{"formula": "ScCuOS", "sg": "P4/nmm", "xc": "PBEsol", "bulk modulus [GPa]": 111}
{"formula": "Ta3Mo5", "sg": "I4mm", "xc": "EAM (force field)", "bulk modulus [GPa]": 237}